| crystal | space group | case | method | result | experimental value |
|---|---|---|---|---|---|
| Y4PdZn2Al | - | (10-10)-cut slab, about 7 Å thick ({211} on the underlying cubic axes) | DFT-PBEsol | unit cell dimension a 4.977 Å; b lattice parameter 24.33 Å; mean nearest-neighbor separation 2.907 Å; distance between the outermost atomic planes 5.772 Å | - |
| trigonal discandium carbide | P-3m1 | Pb atom occupying a Sc lattice site (PbSc), 1 in 18 | DFT-r2SCAN | unit cell dimension a 3.333 Å; cell length c 5.610 Å; avg. dopant–NN distance (3 neighbors) 2.668 Å; lattice volume change on a per-atom basis -0.285 % | - |
| rhombohedral NaErO2 | R-3m | - | DFT-PBEsol | unit cell dimension a 3.363 Å; cell length c 16.43 Å | a = 3.377, c = 16.573 Å (α-NaFeO2 type) |
| orthorhombic CdZn3Se2Te2 | Amm2 | Al atom occupying a Zn lattice site (AlZn) (site 1 of 2), 8.33% Al | DFT-r2SCAN | unit cell dimension a 4.256 Å; b lattice parameter 8.581 Å; cell length c 12.03 Å; avg. dopant–NN distance (4 neighbors) 2.568 Å; lattice volume change on a per-atom basis 1.293 % | - |
| orthorhombic silver aluminate | Pna21 | Ru atom occupying an Ag lattice site (RuAg), 1 in 8 | DFT-r2SCAN | unit cell dimension a 5.373 Å; b lattice parameter 6.948 Å; cell length c 5.439 Å; avg. dopant–NN distance (4 neighbors) 2.338 Å; lattice volume change on a per-atom basis -0.308 % | - |
| trigonal HfPd3Ga2 | P-3m1 | Li atom occupying a Pd lattice site (LiPd) (next to 7 Ga, 1 Hf and 6 Pd), 1 in 18 | DFT-r2SCAN | unit cell dimension a 4.425 Å; cell length c 11.16 Å; avg. dopant–NN distance (14 neighbors) 2.878 Å; lattice volume change on a per-atom basis 0.336 % | - |
| trigonal MgZn3S4 | P3m1 | - | DFT-PBEsol | unit cell dimension a 3.831 Å; cell length c 25.18 Å | - |
| theta-tantalum nitride | - | Pd atom occupying a Ta lattice site (PdTa), 12.5% Pd | DFT-r2SCAN | unit cell dimension a 2.955 Å; cell length c 2.870 Å; avg. dopant–NN distance (6 neighbors) 2.369 Å; lattice volume change on a per-atom basis 0.809 % | - |
| SnGeSe4 | - | 2D sheet | DFT-r2SCAN | unit cell dimension a 3.722 Å; b lattice parameter 6.461 Å; distance between the outermost atomic planes 3.099 Å | - |
| trigonal InSiTe3 | P-31m | Ca atom occupying an In lattice site (CaIn), 1 in 6 | r2SCAN+rVV10 | unit cell dimension a 7.085 Å; cell length c 7.237 Å; avg. dopant–NN distance (6 neighbors) 3.146 Å; lattice volume change on a per-atom basis 0.770 % | - |
| monoclinic Ca2IrRhGa | C2 | - | DFT-r2SCAN | unit cell dimension a 9.763 Å; b lattice parameter 5.709 Å; cell length c 3.996 Å; theoretical density 7.272 g/cm³; mean nearest-neighbor separation 2.711 Å; average distance from Ga to its 4 nearest neighbors 2.522 Å | - |
| triclinic IrCu6 | P-1 | - | DFT-r2SCAN | unit cell dimension a 2.574 Å; b lattice parameter 4.454 Å; cell length c 7.659 Å; theoretical density 11.37 g/cm³; mean nearest-neighbor separation 2.522 Å; average distance from Ir to its 12 nearest neighbors 2.596 Å | - |
| Ge8S3Se4Te | Cm | P substituting for Se (site 2 of 4), 1 in 12 | DFT-PBEsol | unit cell dimension a 6.704 Å; b lattice parameter 3.869 Å; cell length c 26.05 Å; avg. dopant–NN distance (6 neighbors) 2.616 Å; lattice volume change on a per-atom basis -1.590 % | - |
| A15 V3Al | - | Nb atom occupying an Al lattice site (Nb_Al), 25% Nb | DFT-r2SCAN | unit cell dimension a 4.804 Å; avg. dopant–NN distance (12 neighbors) 2.723 Å; lattice volume change on a per-atom basis 1.361 % | - |
| monoclinic MgNiSi3 | C2/m | Al atom occupying a Ni lattice site (AlNi), 1 in 10 | DFT-PBEsol | unit cell dimension a 3.756 Å; b lattice parameter 21.46 Å; cell length c 3.810 Å; avg. dopant–NN distance (5 neighbors) 2.411 Å; lattice volume change on a per-atom basis 1.219 % | - |
| orthorhombic K2AuAgO4 | Amm2 | - | DFT-HSE06 | unit cell dimension a 5.921 Å; b lattice parameter 4.370 Å; cell length c 12.06 Å; theoretical density 4.758 g/cm³; mean nearest-neighbor separation 2.158 Å; shortest interatomic distance 1.978 Å | - |